DFT results

zincblende cadmium telluride (F4̄3m, cubic) by PET-OMAD-S (machine-learned potential) => vL (polycrystal) 3.188 km s⁻¹, polycrystalline transverse sound velocity 1.534 km s⁻¹, Debye temperature derived from elastic moduli 158.0 K; vs lab value: longitudinal speed of sound 3.4 km/s (zincblende, 300 K), transverse speed of sound 1.7 km/s (zincblende, 300 K), Debye temperature 162 K
NaGe₃P₃ (Pmc2₁, orthorhombic) by DFT (PBE) (remark: doubtful) => hole effective mass (harmonic mean over directions) 0.628 m_0
W2SnReS8 (P3m1) by LAK (remark: doubtful: it includes the strain energy of another functional's geometry) => formation energy from the elements -0.47 eV/atom
wurtzite magnesium telluride by DFT (PBEsol) => bulk modulus B 36 GPa